Computed values

[rev-vdW-DF2] GaBr2I (C2/m), external pressure of 2 GPa (remark: doubtful): orientationally averaged effective hole mass (harmonic average) = 1.510 mₑ
[DFT (PBEsol)] Y6Ga3O2 (I4/mmm): single-crystal elastic constant C33 = 130.2 GPa, single-crystal elastic constant C44 = 26.48 GPa, ν_VRH = 0.291, polycrystalline longitudinal sound velocity = 4.909 km s⁻¹, polycrystalline transverse sound velocity = 2.663 km s⁻¹, elastic-constant Debye temperature TD = 317.1 K
[hybrid DFT (HSE06)] Fe2Sb3 (R-3c), (0001) in-plane biaxial strain of +1.5%, no out-of-plane cell relaxation: DOS near EF (about ±0.2 eV) = 0.325 states/eV per atom, spin polarization near the Fermi level = 8.10 %, maximum local spin moment = 3.111 μ_B
[BEEF-vdW] Sc6Sn2S (P-3m1): DOS near EF (about ±0.2 eV) = 1.127 states/eV per atom
[TASK] C18H10Cl2 (P-1), external pressure of 2 GPa: orientationally averaged effective hole mass (harmonic average) = 2.500 mₑ
[rVV10] HfTiTa2Se2Te6 (P1): DOS near EF (about ±0.4 eV) = 0.583 states/eV per atom
[B3PW91] CsBe4As3 (P4/mmm), +3% uniaxial strain along [001]: computed minimum vertical band gap = 1.852 eV
[PET-OMat-S (machine-learned potential)] Rh2CoNiAl4 (R-3m) (remark: without LO-TO splitting): highest-frequency Γ mode without LO–TO splitting = 330 cm-1
[rVV10] TaFeTe2 (P3m1), 120° spin spiral: DOS near EF (about ±0.4 eV) = 0.664 states/eV per atom, maximum local spin moment = 0.859 μ_B, energy relative to the FM-initialized state = -3.684 meV per Fe atom
[hybrid DFT (HSE06)] ordered SrSe0.25Te0.75 (Cmmm), -2.4% [100] uniaxial strain: computed VBM–CBM gap = 2.4 eV
[hybrid DFT (HSE06)] Pb8S3Se4Te (P4/mmm): computed VBM–CBM gap = 0.5 eV
[DFT-LDA] orthorhombic MnAl6, -2.25% [001] uniaxial strain: computed VBM–CBM gap = 0.0 eV [experimental value: unstrained MnAl6 (Cmcm): band gap 0 eV (metallic, no gap)]
[PET-OMat-S (machine-learned potential)] MnPd5Co6 (Cmmm): lowest zone-center optical phonon frequency (negative if imaginary) = 85.56 cm-1
[DFT (r2SCAN)] Pt4NiGa (Cmmm), opposite spins on successive (001) layers: magnetic moment per atom = 0.0 μB/atom
[QSGW] ScBN2 (R3m): computed minimum vertical band gap = 4.409 eV
[PET-OMat-S (machine-learned potential)] Sr2FeWSe6 (Fm-3m): E_f = -0.7 eV/atom
[LAK] HgScAu (Cmcm) (remark: doubtful: it includes the strain energy of another functional's geometry): E_f = -0.3 eV/atom
[PET-OMAD-S (machine-learned potential)] V6C3N (R3): cell volume per atom = 10 Å^3/atom
[DFT (r2SCAN)] Ta5W4Mo (P4/mmm), -3% uniaxial strain along [110] (remark: doubtful): strain energy Es = 10.29 meV atom⁻¹
[DFT (r2SCAN)] WCoNiCu (Pmmm): E_f = 0.3 eV/atom
[DFT (r2SCAN)] In3GaPAs3 (P3m1), biaxial ε∥ = +0.75%, (0001) plane: cell parameter a = 4.227 Å, c-axis lattice parameter = 13.79 Å, density = 5.215 g/cm3, ⟨dNN⟩ = 2.552 Å, shortest bond length from P to its first coordination sphere = 2.561 Å, distance from P to its farthest first-shell neighbor = 2.577 Å
[DFT (PBEsol)] Hg2ZnSb2 (P3m1): DOS near EF (about ±0.2 eV) = 0.395 states/eV per atom, GH = 11.33 GPa, E_VRH = 31.76 GPa, single-crystal elastic constant C11 = 65.77 GPa, single-crystal elastic constant C12 = 53.21 GPa, single-crystal elastic constant C13 = 41.54 GPa
[hybrid DFT (HSE06)] TaCo2Al5 (I4/mmm), external pressure of 6 GPa: incompressibility = 186 GPa
[DFT (r2SCAN)] CuAlF6 (P3): density = 3.927 g/cm3, ⟨dNN⟩ = 1.822 Å, cell parameter a = 4.837 Å, c-axis lattice parameter = 12.80 Å